Computed values

alpha-alumina, O self-interstitial adjacent to La substituting for Al (O_i–La_Al), most favourable atomic arrangement for each defect charge by HSE06 hybrid DFT (remark: not checked against measurements) -> CTL (0/-2) referenced to the valence band edge, cell volume changed hydrostatically by -1.5% 4.318 eV, CTL (0/-2) referenced to the valence band edge, cell volume changed hydrostatically by +1.5% 4.265 eV, thermodynamic transition level ε(0/-2) relative to the valence band maximum under -2% biaxial strain in the (001) plane 4.256 eV, thermodynamic transition level ε(0/-2) relative to the valence band maximum under +2% biaxial strain in the (001) plane 4.061 eV, (0/-2) charge transition level above the VBM at -1% strain under uniaxial stress along [100], most favorable defect orientation 4.309 eV, (0/-2) charge transition level above the VBM at +1% strain under uniaxial stress along [100], most favorable defect orientation 4.263 eV
HfZrO4 (Pc), Al on Zr's site next to W on Hf's site, polar orthorhombic phase, Hf and Zr in alternate (001) planes, charge -1, spin 1, about C1 symmetry, nucleus: O with 1 W at 2.03 Å, 1 Hf at 2.12 Å and 1 Zr at 2.16 Å, 2.03 Å from the atom with the most spin by r2SCAN on HSE06 geometries -> ¹⁷O quadrupole coupling constant 2.62 MHz, net spin within the atom's Voronoi cell 0.079 electrons
gaseous HfCl2(NEtMe), name: dichloro(ethylmethylamido)hafnium by binary-encounter-Bethe (BEB) theory on G0W0 levels//ωB97X-D3(BJ) (remark: not checked against measurements) -> maximum total EI cross section 22.9 Å², electron impact energy at maximum σ_ion 70 eV
clean, dimerized Si0.5Ge0.5(100) with p(2x2) dimer buckling, F atom (in F5W; bonded to W, and to Si of the surface) of reacted WF6 (split into F5W (on Ge and Si) and F (on Si)), at a coverage of 0.82/nm² by PBEsol ΔSCF on r2SCAN+rVV10 geometries (remark: not checked against measurements; one random arrangement of the alloy; other products may be lower; less sure, as electrons probably drifted into a level that the hole pulls down) -> ΔBE(F 1s) vs. F bonded to W in WF6(g) -2.39 eV
monoclinic gallium oxide, P interstitial (P_i), charge state +5, free-carrier scattering neglected, defect concentration 1 × 10²⁰ cm⁻³ by r2SCAN + T-matrix and Boltzmann transport (remark: this method missed its lab check on dopants that give free carriers; the defect's scattering is probably a little low; the longest shear waves are probably too slow; rough, as a distortion around the defect is nearly unstable) -> average defect scattering rate of 1 THz phonons from the force-constant difference alone 270 ns⁻¹
hydroxylated (101) face of α-cristobalite SiO2 with 4.9 OH nm⁻² present as single silanols, those unreacted O-H bonds that were held in place (4 per cell) around the step O-H* + SiMe2(NMe2)2 → O-SiMe(NMe2)2* + CH4, 1.6 nm² supercell by finite-field PBEsol (remark: not checked against measurements; the product may have lower forms; each bond is taken as a local mode) -> summed IR stretch intensity (after the step, E ⊥ surface) 18 km/mol
niobium nitride (P-6m2), zirconium impurity atoms dissolved, rich limits from the elemental reference phases or the onset of spontaneous vacancy formation, neglecting secondary compound phases by optB86b-vdW on r2SCAN geometries (remark: the same calculation in r2SCAN missed its lab check) -> Q (V_Nb mechanism, equilibrium, Nb-rich, from the most stable site) 6.45 eV, N-rich equilibrium activation enthalpy of diffusion via V_Nb, with its most stable site as the zero of energy 3.78 eV
a-Zn2SiO4, reaction Si-O + CH3OH → Si-OCH3 + H-O of one molecule with one Si-O bond, at one 1.66 Å bond picked for a low transition state and for a low product, with the attacked Si bonded to 4 O, and the leaving O to 1 Si and 2 Zn at angles of 125° and 130° to the bond by PBE0-D3(BJ) on r2SCAN+rVV10 geometries (remark: a learned potential made the glass; the highest of 2 saddles) -> computed supercell bandgap at the Γ point in the transition state 4.85 eV
unmodified ZrN (100) surface, ordered monolayer of the thiol C12H26S (R-SH → RS* + ½ H2, R = dodecyl), molecular coverage 4.77 nm⁻², 1 per periodic cell by rev-vdW-DF2 (remark: this kind of calculation missed its lab check; such changes were mostly too negative) -> coating-induced work function change 0.88 eV
a-GaZnO (Ga:Zn = 2:1), Ga atom (bonded to 5 O; 3.15 Å from the defect) at an O vacancy holding two H (charge +2; as one H on metal and a hydroxyl; the missing O was bonded to 2 Ga and 2 Zn; nearest metals Ga at 1.7 Å, Ga at 2.3 Å, Zn at 2.4 Å, Zn at 2.5 Å and Ga at 3.5 Å) by HSE06 on r2SCAN geometries (remark: such values missed their lab check; a learned potential made the glass) -> ⁷¹Ga quadrupolar coupling constant C_Q 16.4 MHz
Ru(0001), with a quarter layer of O in hcp hollows (2×2), recoil ejection of Ru from the surface, Ru given 8.108 eV along the outward surface normal, 9 Ru-Ru bonds to the rest of the surface, Δz = 1.23 Å below the highest atom, 1.01 nm² cell, 0 K, single run by r2SCAN molecular dynamics -> F_restoring on Ru at t = 14.69 fs 2.04 eV/Å, F_restoring on Ru at t = 27.32 fs 2.15 eV/Å, F_restoring on Ru at t = 43.9 fs 2.72 eV/Å, F_restoring on Ru at t = 61.88 fs 2.58 eV/Å, F_restoring on Ru at t = 82.88 fs 2.07 eV/Å, F_restoring on Ru at t = 109.87 fs 1.33 eV/Å
polar Pca2₁ HfO2 with cation-site fractions of 3.12% Ba and 6.25% Ta, zero stress, single Hf29Ta2BaO64 SQS, homogeneous polarization switching via Pbcm, O ions crossing the cation planes by DFT (PBEsol) (remark: not checked against measurements) -> polarization reversal barrier 146.4 meV per formula unit, end-point energy difference of the switching path (final minus initial) at fixed dopant arrangement -0.2 meV per formula unit, c-axis spontaneous polarization, half the polarization change on switching 67.3 μC/cm²